First-principles data

Calculations on SiHMe3 adsorbed on bare cubic TaN(100), distorted (coverage 0.65 per nm², intact) with rev-vdW-DF2 (remark: the thin slab distorts; the surface is metastable, as it has a lower form; at best metastable, as a reacted form is lower in r2SCAN+rVV10) yield a shortest bond from adsorbate H to surface Ta of 2.01 Å.